First-principles data

According to rev-vdW-DF2, solid In(C13H30N3S)(Me)2 (C13H30N3S has SMILES CC(C)(C)N=S(C)(=NC(C)(C)C)[N-]C(C)(C)C) (hypothetical molecular crystal built by substitution in the Al analogue's structure, P21/c, 8 f.u. in the primitive cell, crystallographic disorder replaced by an ordered arrangement) (remark: this method missed its lab check on differences between like compounds; the real compound may be bridged, and far less volatile; this functional's sublimation energies depend on the pseudopotentials) has a ΔE_sub (static, no vibrations) of 111.8 kJ mol⁻¹, a sublimation enthalpy at 298 K, estimated as the static lattice energy magnitude minus 2RT of 106.9 kJ mol⁻¹, an E(unrelaxed isolated molecule) − E(crystal per molecule) of 115.4 kJ mol⁻¹ and a negative of the intramolecular strain energy in the crystal of -3.6 kJ mol⁻¹.
At the DFT (r2SCAN) level, interstitial C at the Lomer edge dislocation in C (Fd-3m) (Burgers vector 1/2⟨110⟩, line along ⟨110⟩, glide plane (001), core structure: 5/7 ring, one defect per 10.1 Å of line) (remark: this method missed its lab check in Si; the crystal between the cell's cores is strongly sheared) shows a defect–dislocation interaction energy, attraction counted as positive, Fermi energy 0.05 eV above the valence band edge of 5.80 eV and a defect–dislocation interaction energy, attraction counted as positive, Fermi energy 3.5 eV above the valence band edge of 7.45 eV.